First-principles data

Compound & System & Method & Remark & Isotropic ²⁹Si hyperfine coupling a [MHz] & Axial ²⁹Si hyperfine coupling b (A∥ = a + 2b) [MHz] \\
\hline
Si & complex of a substitutional Au atom and interstitial Mn (Au(Si)–Mn(i)), charge 0, spin 2, about Cs symmetry, nucleus: Si with 4 Si at 2.35 to 2.42 Å and 1 Mn at 2.77 Å, 2.77 Å from the atom with the most spin & HSE06 & sensitive to the k-mesh; the isotropic part lacks core polarization & -4.92 & -0.97 \\